Simulation summary

| crystal | space group | case | theory | remark | result |
|---|---|---|---|---|---|
| Sr$_{3}$As$_{2}$ | C2/m, no. 12 | Se dopant on an As site, 1 out of 14 | HSE06 | doubtful | cell spin magnetic moment 1 Bohr magnetons |
| Y3MoO6 | R-3 | Ti substituting for Y, 8.33% Ti | OFR2 | doubtful | cell spin magnetic moment 11 Bohr magnetons; largest local magnetic moment (spin contribution) 2.383 Bohr magnetons |
| high-pressure clinoenstatite (MgSiO$_{3}$) | - | H dopant on an O site (4-fold site), 1 out of 24 | PBEsol | - | cell spin magnetic moment 1 Bohr magnetons; largest local magnetic moment (spin contribution) 0.133 Bohr magnetons |
| Ir$_{3}$Cr | Pm$\bar{3}$m, no. 221 | Si dopant on a Cr site, 1 out of 8 | r2SCAN | doubtful | cell spin magnetic moment 9.113 Bohr magnetons |
| Zn$_{4}$Cd$_{3}$O$_{7}$ | Cm, no. 8 | neutral Zn monovacancy (site 3 of 4), 28-site supercell | r2SCAN+D3(BJ)-ATM | - | cell spin magnetic moment 1.991 Bohr magnetons; largest local magnetic moment (spin contribution) 0.435 Bohr magnetons |
| AlIn$_{2}$Sc$_{3}$N$_{6}$ | Amm2, no. 38 | Pb dopant on an In site (site 2 of 2), 25% Pb doping | AM05 | doubtful | cell spin magnetic moment 0.312 Bohr magnetons; largest local magnetic moment (spin contribution) 0.062 Bohr magnetons |
| In$_{4}$NP$_{3}$ | Pmm2, no. 25 | neutral N monovacancy, 32-site supercell | r2SCAN+D3(BJ) | doubtful: the moment doesn't fit the electron count, so bands are partly filled on this k-mesh | cell spin magnetic moment 0.852 Bohr magnetons; largest local magnetic moment (spin contribution) 0.047 Bohr magnetons |
| Ga$_{2}$CaO$_{4}$ | Fd$\bar{3}$m, no. 227 | neutral Ga monovacancy, 28-site supercell | r2SCAN+D3(BJ) | - | cell spin magnetic moment 3 Bohr magnetons; largest local magnetic moment (spin contribution) 0.486 Bohr magnetons |
| ZrVI6 | P-31m | Te substituting for I, 1 in 18 | r2SCAN | not the ground state | cell spin magnetic moment 8 Bohr magnetons; largest local magnetic moment (spin contribution) 2.641 Bohr magnetons |
| CoSb$_{2}$O$_{3}$Br$_{2}$ | - | Pb dopant on a Sb site in a sheet, 25% Pb doping | PBEsol | not the ground state | cell spin magnetic moment 7 Bohr magnetons; largest local magnetic moment (spin contribution) 2.559 Bohr magnetons |
| TiSi2-type Al$_{2}$Ru | - | Te dopant on an Al site, 1 out of 32 | r2SCAN+D3(BJ) | - | cell spin magnetic moment 1.013 Bohr magnetons; largest local magnetic moment (spin contribution) 0.187 Bohr magnetons |
| SnHf$_{2}$Pb$_{3}$O$_{9}$ | P3m1, no. 156 | neutral Hf monovacancy (site 2 of 2), 30-site supercell | TPSS | doubtful: the moment doesn't fit the electron count, so bands are partly filled on this k-mesh | cell spin magnetic moment 2.125 Bohr magnetons; largest local magnetic moment (spin contribution) 0.674 Bohr magnetons |
| TaKO$_{3}$ | C2/m, no. 12 | Ge dopant on a Ta site, 1 out of 6 | optB88-vdW | - | cell spin magnetic moment 1 Bohr magnetons; largest local magnetic moment (spin contribution) 0.688 Bohr magnetons |
| bixbyite In$_{2}$O$_{3}$ | - | Ni dopant on an In site (site 1 of 2), 1 out of 16 | r2SCAN+rVV10 | - | cell spin magnetic moment 3 Bohr magnetons; largest local magnetic moment (spin contribution) 2.060 Bohr magnetons |
| Cs2PbF6 | P-3m1 | neutral Cs vacancy, 27-atom cell | r2SCAN | - | cell spin magnetic moment 1 Bohr magnetons; largest local magnetic moment (spin contribution) 0.110 Bohr magnetons |
| Ba3SeF3 | R-3 | Sb substituting for Se, 1 in 4 | r2SCAN | - | cell spin magnetic moment 0.990 Bohr magnetons; largest local magnetic moment (spin contribution) 0.019 Bohr magnetons |
| CdNiF$_{6}$ | R$\bar{3}$, no. 148 | neutral Ni self-interstitial, 32-site supercell | r2SCAN | - | cell spin magnetic moment 4.001 Bohr magnetons; largest local magnetic moment (spin contribution) 1.677 Bohr magnetons |
| CaBa$_{2}$S$_{3}$ | P$\bar{3}$m1, no. 164 | La dopant on a Ba site, 25% La doping | HSE06 | doubtful | cell spin magnetic moment 0.333 Bohr magnetons; largest local magnetic moment (spin contribution) 0.087 Bohr magnetons |
| Zr$_{2}$Hf$_{3}$SSe$_{9}$ | P3m1, no. 156 | Cl dopant on a Se site (site 1 of 9), 1 out of 36 | optPBE-vdW | doubtful | cell spin magnetic moment 0.300 Bohr magnetons; largest local magnetic moment (spin contribution) 0.052 Bohr magnetons |
| In5GaP2As4 | P3m1 | neutral As vacancy (site 2 of 4), 48-atom cell | HSE06 | - | cell spin magnetic moment 1 Bohr magnetons; largest local magnetic moment (spin contribution) 0.070 Bohr magnetons |
| PdSiS$_{3}$ | C2/m, no. 12 | Bi dopant on a Pd site, 1 out of 6 | LDA | doubtful | cell spin magnetic moment 0.000 Bohr magnetons; largest local magnetic moment (spin contribution) 0.000 Bohr magnetons |
| GaSH | P1, no. 1 | P dopant on a S site (site 1 of 2), 1 out of 8 | BEEF-vdW | - | cell spin magnetic moment 0.997 Bohr magnetons; largest local magnetic moment (spin contribution) 0.216 Bohr magnetons |
| TiZr$_{2}$GeO$_{8}$ | C2/m, no. 12 | neutral Zr monovacancy, 36-site supercell | r2SCAN | - | cell spin magnetic moment 4 Bohr magnetons; largest local magnetic moment (spin contribution) 0.619 Bohr magnetons |
| stannite SnHgCu$_{2}$Te$_{4}$ | - | vanadium dopant on a Hg site, 1 out of 4 | SOGGA | doubtful: the moment doesn't fit the electron count, so bands are partly filled on this k-mesh | cell spin magnetic moment 2.505 Bohr magnetons; largest local magnetic moment (spin contribution) 2.230 Bohr magnetons |
| CuSiO$_{3}$ | Pmma, no. 51 | P dopant on a Si site, 12.5% P doping | rev-vdW-DF2 | not the ground state | cell spin magnetic moment 7 Bohr magnetons; largest local magnetic moment (spin contribution) 0.600 Bohr magnetons |
| ReCoSr$_{2}$O$_{6}$ | P2$_{1}$/c, no. 14 | neutral Re monovacancy, 40-site supercell | SCAN+rVV10 | not the ground state | cell spin magnetic moment 14.99 Bohr magnetons; largest local magnetic moment (spin contribution) 2.958 Bohr magnetons |
| In$_{2}$ScYN$_{4}$ | I4/mmm, no. 139 | neutral Y monovacancy, 32-site supercell | r2SCAN0 | - | cell spin magnetic moment 1 Bohr magnetons; largest local magnetic moment (spin contribution) 0.420 Bohr magnetons |
| MnPbNa$_{2}$Cl$_{6}$ | R3, no. 146 | Se dopant on a Cl site (site 1 of 2), 1 out of 24 | r2SCAN+rVV10 | - | cell spin magnetic moment 19 Bohr magnetons; largest local magnetic moment (spin contribution) 4.564 Bohr magnetons |
| MgVO3 | Cmcm | Mn substituting for V, 1 in 8 | r2SCAN+rVV10 | - | cell spin magnetic moment 10 Bohr magnetons; largest local magnetic moment (spin contribution) 3.116 Bohr magnetons |
| Al7PSb6 | I-4m2 | Zn substituting for Al (site 1 of 4), 1 in 14 | HLE17 | doubtful | cell spin magnetic moment 0.339 Bohr magnetons; largest local magnetic moment (spin contribution) 0.045 Bohr magnetons |
| Y$_{2}$C$_{3}$N$_{6}$ | C2/m, no. 12 | Se dopant on a N site (site 3 of 3), 1 out of 18 | r2SCAN | - | cell spin magnetic moment 1 Bohr magnetons; largest local magnetic moment (spin contribution) 0.125 Bohr magnetons |
| Rb2PuO2Cl4 | C2/m | N substituting for O, 12.5% N | HSE06 | - | cell spin magnetic moment 7 Bohr magnetons; largest local magnetic moment (spin contribution) 2.263 Bohr magnetons |